We ran r2SCAN on BaLaZn2Si2 (P-3m1) (+2% biaxial strain in the (0001) plane, other dimensions held) and found that its average distance from each atom to its closest neighbor is 2.819 angstrom, its shortest La–neighbor distance in the first coordination shell is 3.267 angstrom and its d_max from La to its first coordination shell is 3.291 angstrom. We ran optB86b-vdW on Ca2Pt3Ag (R-3m) (on the lattice of Ca2Pt3Cu) and found that its density of states within about 0.2 eV of the Fermi energy is 0.566 states/eV per atom.